Simulation summary

r2SCAN+rVV10 with HSE06 band edges gives the LaZn(100)/Ag₂SiO₃(001) contact (remark: this method failed a lab check: a barrier's change between two metals on one substrate) an n-type Schottky barrier height of 0.0174 eV and a p-type Schottky barrier height of 2.00 eV.
DFT (r2SCAN) gives Yb on ZnSe(001) an interfacial energy γ of -3.41 J/m^2.
r2SCAN+rVV10 with HSE06 band edges predicts that Cmcm AgCuS(010) on I-42d CuInSe2(110) has a ΔEv (AgCuS relative to CuInSe₂) of 0.103 eV and a ΔEc (AgCuS relative to CuInSe₂) of 0.490 eV.
r2SCAN+rVV10 with HSE06 band edges gives the Ag₃Sn(100)/Ta₃I₇(110) contact (remark: this method failed a lab check: a barrier's change between two metals on one substrate) an n-type Schottky barrier height of 0.416 eV and a p-type Schottky barrier height of 0.827 eV.
r2SCAN+rVV10 predicts that an Ag(111)/SrCO₃(100) stack (remark: this method failed a lab check: work of separation) has a work of separation per unit area of 0.544 J/m^2.
r2SCAN+rVV10 with HSE06 band edges gives the Ta(110)/BaSrTi₂O₆(100) [perovskite (110)] contact (remark: this method failed a lab check: a barrier's change between two metals on one substrate) an n-type Schottky barrier height of 0.0478 eV and a p-type Schottky barrier height of 3.26 eV.
r2SCAN+rVV10 predicts that an Yb(111)/BP(111)B stack (remark: this method failed a lab check: work of separation) has a work of separation per unit area of 2.90 J/m^2.
r2SCAN+rVV10 with HSE06 band edges gives Zn₃P₂(101)/InP(111)A, coincidence cell 4 a ΔEv (Zn₃P₂ relative to InP) of 0.351 eV and a ΔEc (Zn₃P₂ relative to InP) of 0.140 eV.